Computed values

wurtzite GaN with Hf on 6.25% of the cation sites and compensating vacancies on 2.08% of the cation sites, stress-free, one quasi-random Ga44Hf3N48 cell by r2SCAN+rVV10 (remark: not checked against measurements) => longitudinal sound speed along c at open circuit 7.49 km/s
TaN(100) (cubic, clean, distorted), surface Ta atom (bonded to 5 N, and to O of the adsorbate; 0.1 Å below the adsorbate-free surface's top heavy atom; Ta-N 1.96 to 2.35 Å, Ta-adsorbate O 1.94 Å) beside reacted O3 (split into 3 × O (on Ta)), coverage 0.65 × 10¹⁴ cm⁻² by RPBE ΔSCF on r2SCAN+rVV10 geometries (remark: its lab check passed, but had no case like this; the thin slab distorts; the surface is metastable, as it has a lower form; the slab is probably too thin, so it may be 0.4 eV off; its calibration, in a metal, may not carry over; other products may be lower) => core-level Ta 4f7/2 binding energy (from the Fermi level, calibrated to one measured line) 24.31 eV
gas-phase EI fragmentation pathway WFCl2 + e⁻ → WFCl + Cl⁺ + 2e⁻ by ωB97M-V//ωB97X-D3(BJ) (remark: not checked against measurements; includes a large, rough spin-orbit shift; a ground state's spin is unsure) => thermochemical threshold energy at 0 K 17.06 eV
MoOBr(ads) → MoBr(ads) + O(ads) on Si-terminated Mo3Si(110) by RPBE//rev-vdW-DF2 => activation barrier from the adsorbed reactant 0.89 eV
O-terminated TiN(111) with 1 ML O on the sites of the next N layer and H on 1/3 of the O atoms, reaction OH* + aniline → NHPh* + H2O, surface cell area 0.93 nm², p = 10 Pa by transition-state theory on optB88-vdW//r2SCAN+rVV10 (remark: not checked against measurements) => Arrhenius activation energy of desorption of the gaseous product (250 °C) 0.57 eV, log10 of the rate constant of desorption of the gaseous product in s⁻¹ (250 °C) 10.3
Pt(001)/P4mm-BaTiO3(001)/Pt(001) junction in short circuit, 9 cation planes thick, ending in TiO2, fcc Pt strained to fit the film, abrupt single-domain model, polarity named as it started by RPBE on r2SCAN+rVV10 geometries (remark: not checked against measurements; the film is so thin that its interfaces distort its middle; the film lost most of its polarization as it relaxed; carriers spilled into the film in r2SCAN+rVV10, so barriers and fields reflect a pinned band edge, not the interface) => out-of-plane electric field in the film (negative if it opposes the polarization) -0.3 MV/cm
Al(C2H5)3I(a) → Al(C2H5)2I(a) + C2H5(a) at the Al-terminated Al3Ti(110) surface by harmonic transition-state theory on r2SCAN+rVV10//rev-vdW-DF2 (remark: the same calculation in rev-vdW-DF2 missed its lab check on barriers; the saddle is mainly another motion than the bond's breaking) => log10 of the forward rate constant in s⁻¹ (200 °C) 8.4, log10 of the forward rate constant in s⁻¹ (300 °C) 9.2, log10 of the forward rate constant in s⁻¹ (400 °C) 9.8, log10 of the backward rate constant in s⁻¹ (300 °C, per site at unit coverages) 6.2
Al/F co-substituted polar orthorhombic HfO2, Al at 12.5% of the cation sublattice and F at 6.25% of the anion sublattice, fully relaxed, single Hf28Al4O60F4 SQS by DFT (PBEsol) (remark: not checked against measurements; a more distorted form of the stress-free polar phase is lower; uncertain, as one strain is very soft) => Hill bulk modulus 174 GPa, Hill shear modulus 91 GPa
non-polar orthorhombic HfO2 (space group Pbcn) co-doped with 6.25 cat.% Y and 6.25 cat.% Nb, fully relaxed, single Hf28Y2Nb2O64 SQS by HSE06 on r2SCAN+rVV10 geometries (remark: not checked against measurements) => energy relative to the polar Pca21 phase -6.7 meV per formula unit
gaseous Al(NH2)(NMe2)2 by PBE0-D3(BJ) => shortest Al-N distance (centre to ligand) 1.772 Å, longest Al-N distance (centre to ligand) 1.776 Å, intrinsic atomic orbital charge on the central Al 1.23 e, Bader charge on the central Al 2.44 e
InP [F-43m], slip by 1/2[1-10] on (111), in the shuffle set, under 3% tensile strain along the plane's normal, counting the work against that constant stress by DFT (r2SCAN) (remark: not checked against measurements) => unstable stacking fault energy (also relaxed sideways) 943 mJ/m², fraction of the slip at the energy's maximum (also relaxed sideways) 0.5
GaSb [F-43m], Sb vacancy at the antiphase boundary on (110), charge +1 by r2SCAN (VASP) (remark: not checked against measurements) => segregation energy (on the site nearest the fault plane, negative if bound) -0.740 eV